According to r²SCAN+rVV10, C8H9N3O in P-1 has a carbon 2p occupation number per atom of 2.6, a barycentre of the filled part of the C 2p band referenced to the valence band edge Ev of -5.65 eV, a hydrogen 1s occupation number per atom of 0.6, a barycentre of the filled part of the H 1s band referenced to the valence band edge Ev of -5.80 eV, an oxygen 2p occupation number per atom of 4.7 and a barycentre of the filled part of the O 2p band referenced to the valence band edge Ev of -3.74 eV.